First-principles data

compound, space group, method, result
Rb₂SiOS₂, C2/m, r²SCAN+rVV10, "electrons per atom (filled shells, S 3p) 5.0; band centre from the valence band top (filled shells, S 3p) -1.07 eV"
CoCuBrCl₃, P1, r²SCAN+U+rVV10, "electrons per atom (filled shells, Cu 3d) 9.4; band centre from the valence band top (filled shells, Cu 3d) -2.02 eV; electrons per atom (filled shells, Co 3d) 7.2; band centre from the valence band top (filled shells, Co 3d) -3.28 eV; electrons per atom (filled shells, Br 4p) 5.5; band centre from the valence band top (filled shells, Br 4p) -1.73 eV"
strontium aluminum uranium sulfide (Sr₂AlUS₆), P2₁/c, r²SCAN, "electrons per atom (filled shells, Al 3p) 1.7; electrons per atom (filled shells, U 6d) 2.8; electrons per atom (filled shells, U 5f) 2.9; band centre from the valence band top (filled shells, U 5f) -0.85 eV; electrons per atom (filled shells, S 3p) 4.8; band centre from the valence band top (filled shells, S 3p) -1.99 eV"
Ag₂SbAsTe₄, P2/m, r²SCAN+rVV10, "electrons per atom (filled shells, Ag 4d) 9.9; band centre from the Fermi level (filled shells, Ag 4d) -4.53 eV; electrons per atom (filled shells, Sb 5s) 1.9; band centre from the Fermi level (filled shells, Sb 5s) -9.11 eV; electrons per atom (filled shells, Sb 5p) 2.8; band centre from the Fermi level (filled shells, Sb 5p) -4.23 eV"
Ba-Au-Ga compound BaAu₅Ga₂, Pnma, r²SCAN, "electrons per atom (filled shells, Ga 4p) 2.6; band centre from the Fermi level (filled shells, Ga 4p) -3.76 eV"
ytterbium gallium hydride (YbGa₂H₂), P-3m1, r²SCAN, "electrons per atom (filled shells, Yb 5d) 1.7; band centre from the Fermi level (filled shells, Yb 5d) -5.08 eV; electrons per atom (filled shells, Yb 4f) 13.8; band centre from the Fermi level (filled shells, Yb 4f) -0.40 eV; electrons per atom (filled shells, Ga 4s) 0.9; band centre from the Fermi level (filled shells, Ga 4s) -7.76 eV"
CaAg2RhF8, P2/m, r²SCAN, "electrons per atom (filled shells, Ag 4d) 9.7; band centre from the Fermi level (filled shells, Ag 4d) -1.78 eV; electrons per atom (filled shells, Rh 4d) 6.9; band centre from the Fermi level (filled shells, Rh 4d) -2.34 eV; electrons per atom (filled shells, F 2p) 5.6; band centre from the Fermi level (filled shells, F 2p) -4.32 eV"
Ba₃In₂As₄O₁₆, P2₁/c, r²SCAN, "electrons per atom (filled shells, Ba 5p) 5.9; band centre from the valence band top (filled shells, Ba 5p) -10.09 eV; electrons per atom (filled shells, In 5s) 0.5; band centre from the valence band top (filled shells, In 5s) -5.21 eV; electrons per atom (filled shells, In 5p) 0.7; band centre from the valence band top (filled shells, In 5p) -3.62 eV"